Simulation summary

* Ag2CdZrS4 (I-42m), -1% biaxial strain in the (100) plane: mBEEF atomic volume 25.0 A^3/atom
* orthorhombic ordered AlP0.6As0.4 (No. 44): MVS orientationally averaged effective hole mass (harmonic average) 0.447 mₑ
* ScI3 (R-3), +3% biaxial strain in the (0001) plane: PET-OMat-S+D3(BJ) (machine-learned potential) strain energy per atom 8.310 meV per atom, avg. in-plane stress (+ = tension) 1.093 GPa
* rhombohedral In7P6As (No. 160): r²SCAN a-axis lattice constant 4.197 Å, lattice parameter c 71.97 Å, theoretical density 4.831 g cm⁻³, average nearest-neighbour interatomic distance 2.562 Å
* InSbS3 (Cmc21), +1.2% uniaxial strain along [010]: r2SCAN+D3(BJ) strain energy per atom 0.375 meV per atom, uniaxial stress (tension positive) 0.406 GPa
* ZrTiS6 (Pm): HSE06+D3(BJ) minimum optical phonon frequency ω_min at the Γ point (imaginary modes negative) 84.94 cm⁻¹
* orthorhombic Zr2AuGa (No. 47): GGA-PBEsol bulk modulus 131 GPa
* orthorhombic Cs2K2H3Br (No. 47): GGA-PBEsol E_f -0.56 eV/atom
* orthorhombic ScTa5 (No. 65): GGA-PBEsol Debye temperature Θ_D from the average sound velocity 243.0 K
* KNa2Au3SbAs (R3m): SOGGA atomic volume 24.1 A^3/atom
* orthorhombic Ta5Ru (No. 65), +4.5% strain applied along the [100] axis: PET-OMat-S (machine-learned potential) strain energy per atom 16.34 meV per atom, uniaxial stress (tension positive) 7.107 GPa
* CaGa2S3Se (P1): GGA-PBEsol minimum optical phonon frequency ω_min at the Γ point (imaginary modes negative) 85.80 cm⁻¹, average high-frequency dielectric constant 5.965, orientationally averaged refractive index in the long-wavelength limit 2.442